DFT results

product complex of the gas-phase silylation Rh(C2H4)2(acac) + Si2H6 → Rh(C2H4)2(SiH3) + SiH3OC(CH3)(CHC(CH3)(O)), singlet; acac: acetylacetonate
functional: ωB97M-V//ωB97X-D3(BJ)
remark: not checked against measurements
enthalpy at 298 K relative to the separated reactants: -128.0 kJ/mol

gaseous Rh(Me-amd)⁺, doublet, cation of: (N,N'-dimethylacetamidinato)rhodium
functional: r²SCAN-D4//ωB97X-D3(BJ)
electronic energy of the quartet relative to the doublet: 0.41 eV

baddeleyite-type hafnia, arsenic-on-oxygen substitution (AsO), at the O site with 4 Hf neighbors (average distance 2.20 Å), spin moment 1 μB in the +4 charge state and 0 μB in the +3 charge state
functional: DFT-HSE06
remark: it has rearranged away from the named sites; one charge is never the lowest (negative U); an unsure charge correction; such energies were too low in their lab check
vertical emission energy if radiative (electron capture at charge +4): 3.31 eV
vertical photoionization energy (electron release from charge +3): 5.13 eV

copper (Cu) (#225), freestanding (100) thin film (t = 1.79 nm), 10 monolayers, 300 K, transport along [011]
functional: DFT-r2SCAN
remark: not checked against measurements
ballistic conductance per width: 27.0 G₀/nm
ballistic conductance per cross-sectional area: 1.17 ×10¹⁵ S/m²
ratio to the bulk's ballistic conductance per area: 0.995
ratio to the bulk's conductivity (at the same constant relaxation time): 0.941

H interstitial in 2:2:1 (In:Ga:Zn) amorphous In-Ga-Zn oxide
functional: DFT-HSE06
remark: a learned potential made the glass; not checked against measurements; leaves out levels buried in the valence band; some of its traps are shallow in r2SCAN, and may ionise in a larger cell
standard deviation over sites of the filled Kohn-Sham defect level (charge -1, as a hydroxyl beside two trapped electrons): 0.30 eV

Si52N56H16 supercell representing Si-rich amorphous SiN:H with 13 at% H, reaction Si-Si + H2O → Si-OH + H-Si of one molecule with one Si-Si bond, at one 2.5 Å bond picked as typical, with the attacked Si bonded to 3 N and 1 Si, and the leaving Si to 3 N and 1 Si at angles of 81°, 109° and 133° to the bond, with the molecule beside it, before it reacts
functional: r²SCAN+rVV10
remark: the glass is a bond-switching model
Bader charge of the attacked Si: 2.16 e
Bader charge of the leaving Si: 2.36 e
Bader charge of the molecule's O: -1.28 e
Bader charge of the transferred H: 0.63 e

MoSi2 (I4/mmm), free-standing 0.82 nm diameter [110] nanowire, 18 atoms per repeat, as Mo6Si12
functional: PBEsol on rescaled r²SCAN geometries
remark: functionals differ widely on its moments; its moments gain little, and may vanish with more k-points
density of states at the Fermi level: 0.658 states/(eV atom)

amorphous Si2N2O surface terminated with 1.7 NH2, 3.4 OH and 3.4 NH groups per nm², band of the bend of OH bonded to Si (the highest in wavenumber of 3 such; 2 modes per cell), 1.2 nm² surface cell
functional: r²SCAN+rVV10
remark: one small patch, and a learned potential made the glass
share of the named motion in the band: 67 %

Pt(111): cyclo[CH(CH3)CH2CH2CH2CH2]* → cyclo[C(CH3)CH2CH2CH2CH2]* + H*
functional: harmonic transition-state theory on optB88-vdW//rev-vdW-DF2
remark: the same calculation in rev-vdW-DF2 missed its lab check on barriers
log10 of the forward rate constant in s⁻¹ (200 °C): 3.9
log10 of the forward rate constant in s⁻¹ (300 °C): 5.4
log10 of the forward rate constant in s⁻¹ (400 °C): 6.5
log10 of the backward rate constant in s⁻¹ (300 °C, per site at unit coverages): 5.8
log10 of the reaction probability per collision from the gas (300 °C): -3.4

clean Y2O3(111) surface of the bixbyite phase, reaction Y(acac)3* + 3 H* (on O) → Y vacancy holding 3 H + Y(acac)3(g) at a top Y atom (originally bonded to 5 O), 1.94 nm² supercell
functional: HSE06-D3(BJ)//r²SCAN+rVV10
remark: not checked against measurements; a state may be metastable
desorption energy of the etch product: 5.73 eV

amorphous InGaZnO4 (cooled at 270 K/ps), O atom (bonded to 1 In, 1 Ga and 1 Zn; 3.54 Å from the defect) at interstitial H (charge -1; as H on metal; nearest metals Zn at 1.6 Å, In at 1.8 Å, Zn at 3.0 Å, Ga at 3.2 Å and In at 3.3 Å)
functional: HSE06 on r²SCAN geometries
remark: such values missed their lab check; a learned potential made the glass; usually not the lowest form at this charge; includes a lasting rearrangement of the glass
quadrupole coupling C_Q of ¹⁷O: 4.48 MHz

amorphous Ga2O3 (a-Ga2O3), hydroxyl's O at interstitial H (charge +1)
functional: HSE06 ΔSCF on r²SCAN geometries
remark: a learned potential made the glass; without the cell's charged background, about 0.2 eV higher per unit of positive charge; some sites include a lasting rearrangement of the glass
core-level O 1s binding-energy shift (relative to its element's mean in the defect-free film, mean over 16 sites): 1.38 eV
core-level O 1s binding-energy shift (relative to its element's mean in the defect-free film, lowest of 16 sites): 0.75 eV
core-level O 1s binding-energy shift (relative to its element's mean in the defect-free film, highest of 16 sites): 1.94 eV

Σ83 (735)[11-2] symmetric tilt grain boundary in fluorite NiSi2
functional: PBEsol + Landauer transport
remark: the same calculation in r2SCAN missed its lab check on pure metals' clean boundaries
specific resistance: 2.28 fΩ m²
mean electron reflection probability: 57.7 %
Landauer conductance per area: 0.2535 ×10¹⁵ S/m²

SiCl3N(CH3)2* on Si-terminated TiSi(210) (cell axes b < c < a)
functional: detailed balance with unit sticking on rev-vdW-DF2
remark: this method missed its lab check on binding energies
log10 of the desorption rate constant in s⁻¹ (200 °C): 8.7
log10 of the desorption rate constant in s⁻¹ (300 °C): 10.1
log10 of the desorption rate constant in s⁻¹ (400 °C): 11.1

Ru(0001) at a terrace loading of 1.0 Cl/nm², etch step *RuO2Cl + *Cl → RuO2Cl2(g) (the Ru is an adatom, and takes Cl from the terrace), 1.01 nm² supercell
functional: RPBE//r²SCAN+rVV10
remark: not checked against measurements; no saddle was found; the initial surface has a lower form
activation barrier: 3.95 eV

single Li atom on freestanding monolayer 1H-MoS2 with an O_S substitutional defect in the upper face
functional: RPBE on r²SCAN+rVV10 geometries
remark: not checked against measurements
barrier to pass through the sheet from where it lands (from above): 4.99 eV
barrier to pass through the sheet from where it lands (from below): 4.63 eV

B in place of Al at the 180° domain wall on (21-30) in wurtzite AlN, an IDB* with a kink every 2½ cells, whose step moves those kinks, charge 0, one defect per 123 Å² of wall
functional: LDA on r²SCAN+rVV10 geometries
remark: not checked against measurements
barrier for the wall to step through the defect (easier direction): 1.286 eV
barrier for the wall to step through the defect (harder direction): 1.286 eV
highest overall climb for the wall to pass the defect (easier direction): 1.645 eV
highest overall climb for the wall to pass the defect (harder direction): 1.646 eV
barrier for the same area of wall without the defect: 1.448 eV

amorphous WO3 with 4.1 OH/nm² (model of the native oxide on W), reaction O-H* + MoO2Cl2 → O-MoO2Cl* + HCl at a full inhibitor layer of ethanol (bound by EtOH + OH* → C2H5O* + H2O; 3.4 per nm²), less one molecule per cell,, surface cell area 1.46 nm²
functional: rev-vdW-DF2//r²SCAN+rVV10
remark: not checked against measurements; from a constrained structure, not a true saddle; one patch of a glass that a learned potential made
transition-state energy (relative to the separated reactants): 0.07 eV
activation barrier (from the adsorbed state): 0.63 eV
shift of the transition-state energy by the inhibitor (inhibited less uninhibited surface, each at its best site): 0.18 eV

pristine (110) facet of Mo, ordered monolayer of the thiol C6H6S (R-SH → RS* + ½ H2, R = phenyl), 3.58 molecules/nm², 1 per cell
functional: optB88-vdW on rev-vdW-DF2 geometries
remark: not checked against measurements
reaction energy per molecule (from the uncoated surface and the gas, negative if favourable): -2.89 eV

amorphous multicomponent oxide with In, Ga and Zn cations in a mole ratio of 2:1:3, O atom (bonded to 1 In and 3 Zn; 2.40 Å from the defect) at interstitial H (charge -1; as H on metal; nearest metals Zn at 1.6 Å, Zn at 1.9 Å, Zn at 2.1 Å, Zn at 2.3 Å and Zn at 3.0 Å)
functional: LAK on r²SCAN geometries
remark: such values missed their lab check; a learned potential made the glass; usually not the lowest form at this charge
quadrupole coupling C_Q of ¹⁷O: -2.68 MHz

aluminum nitride (AlN) (#186), Sc_Al at the PSF on the (11-20) plane, R = 1/2[1-101], q = 0
functional: PBEsol on r²SCAN geometries
remark: not checked against measurements
segregation energy (on the site nearest the fault plane, negative if bound): -0.251 eV

perovskite SrTiO3 with 4 Ca for Sr in 8 formula units, one quasi-random cell, (001) film at 0% biaxial strain, space group Pm, pseudocubic axes a ≤ b
functional: DFT-PBEsol
remark: not checked against measurements; the perovskite cell's tilts and polarity may come from its cation order; for one orientation of the dopants
mean bond angle at the anions that join octahedra: 160.4 degrees

AlMe2Cl adsorbed on fluorinated anatase TiO2(101), with 5.2 terminal F and 5.2 bridging F per nm², coverage 0.86 per nm², intact
functional: ωB97M-V//r²SCAN+rVV10
remark: not checked against measurements; counts from the monomer, though the vapour can be largely dimers; a bond of the surface opens
adsorption energy (negative if bound): -0.76 eV

gaseous Y(tBu)Cl2, name: (tert-butyl)dichloroyttrium
functional: binary-encounter-Bethe (BEB) theory on Hartree-Fock orbitals with an ωB97M-V threshold
remark: not checked against measurements; Hartree-Fock's electronic state may differ from DFT's
peak total electron-impact ionization cross section: 21.0 Å²
electron energy at the peak of the ionization cross section: 72 eV

wurtzite AlN with Sc on 12.5% of the cation sites, stress-free, one quasi-random Al42Sc6N48 cell, single domain
functional: DFT (LDA)
elastic constant C11: 356 GPa
elastic constant C12: 149 GPa
elastic constant C13: 128 GPa
elastic constant C33: 293 GPa
elastic constant C44: 107 GPa

isolated neutral Rh–Cs atom pair, lowest-lying state found, central collision (b = 0), energy in the centre-of-mass frame
functional: scalar-relativistic LDA
remark: not checked against measurements
distance of closest approach (at 1 eV): 1.831 Å
distance of closest approach (at 3 eV): 1.767 Å
distance of closest approach (at 10 eV): 1.635 Å
distance of closest approach (at 30 eV): 1.451 Å
distance of closest approach (at 100 eV): 1.208 Å
distance of closest approach (at 300 eV): 0.975 Å

supported Rh_6 cluster on 1L SnS2 (1T polytype), most favorable adsorption geometry found, cluster unreacted with the surface
functional: r²SCAN+rVV10
remark: this method missed its lab check; a larger cell may hold a lower, longer shape; rests on an intact structure that is metastable against reacting with the surface
binding energy per atom against isolated adatoms (positive if bound): -0.24 eV
energy per atom relative to the bulk metal: 1.38 eV
binding energy per atom against free atoms (positive if bound): 4.40 eV
energy to split into adsorbed clusters of 4 and 2 atoms: 1.55 eV
energy to split into adsorbed clusters of 3 and 3 atoms: 1.60 eV

gallium arsenide (GaAs) (#216), stretched along [100], otherwise unconstrained
functional: DFT-PBEsol
remark: the same calculation in r2SCAN missed its lab check
ideal tensile strength (first peak of the true stress): 18.1 GPa

cyclo[CH2CH2CH2CHCHCH]* → chd* + H* on Ir(111), chd: 1,3-cyclohexadiene
functional: harmonic transition-state theory on RPBE//rev-vdW-DF2
log10 of the forward rate constant in s⁻¹ (200 °C): 6.5
log10 of the forward rate constant in s⁻¹ (300 °C): 7.6
log10 of the forward rate constant in s⁻¹ (400 °C): 8.4
log10 of the backward rate constant in s⁻¹ (300 °C, per site at unit coverages): 6.2

diamond cubic silicon (#227), substitutional germanium complexed with substitutional zinc (GeSi–ZnSi), charge +1, spin 3/2, about C3v symmetry, nucleus: Ge with 3 Si at 2.39 Å and 1 Zn at 2.49 Å, part of the defect, 2.49 Å from the atom with the most spin
functional: PBEsol on HSE06 geometries
remark: the ground state is unsure; probably depends on the cell's size; sensitive to the k-mesh; the isotropic part lacks core polarization
isotropic ⁷³Ge hyperfine coupling a: -6.00 MHz
axial ⁷³Ge hyperfine coupling b (A∥ = a + 2b): -2.95 MHz

reaction Rh(cod)* + O* → Rh(cyclo[CH2CH2CHCHCH2CHCHCH])* + OH* on Rh(111), cod: 1,5-cyclooctadiene
functional: r²SCAN+rVV10//rev-vdW-DF2
remark: this method puts whole depositions too far uphill; the slab's lower magnetic state isn't used
reaction energy (each species adsorbed separately): 0.38 eV

prereaction complex for the ligand exchange PtCl2(CO)2(g) + AlI3(g) → PtClI(CO)2(g) + AlClI2(g), singlet spin state
functional: ωB97X-D3(BJ)
Pt-Cl distance (bond that the reaction breaks): 2.36 Å
Pt-Cl Mayer bond order (bond that the reaction breaks): 0.54
Al-I distance (bond that the reaction breaks): 2.50 Å
Al-I Mayer bond order (bond that the reaction breaks): 0.99
Pt-I distance (bond that the reaction forms): 3.20 Å
Pt-I Mayer bond order (bond that the reaction forms): 0.22